DFT results

| compound | space group | system | theory | result |
|---|---|---|---|---|
| HgZnS2 | P-4m2 | P substituting for S, 1 in 16 | DFT-LDA | substitution energy E_sub 1.87 eV |
| K3BP2 | C2/c | (110) surface, 12.3 Å film | DFT (PBEsol) | ionization potential 2.87 eV |
| Al6Co5Ru | Cmmm | substitutional nickel impurity at the cobalt site (NiCo) (site 3 of 3), dopant: Ni, 10% | DFT (r2SCAN) | DOS near EF (about ±0.4 eV) 0.337 states/eV per atom |
| Hf3N6TaZr2 | P3m1 | neutral hafnium on the zirconium site (HfZr) (site 2 of 2), periodic cell with 48 atoms | DFT (PBEsol) | DOS near EF (about ±0.4 eV) 0.277 states/eV per atom |